First-principles data

formula & symmetry & functional & incompressibility [GPa] \\
\hline
Ga3InAs3Sb & Pm & DFT (PBEsol) & 59 \\
platinum digermanide (PtGe2) & Fm-3m & MACE-MPA-0 (machine-learned potential) & 119 \\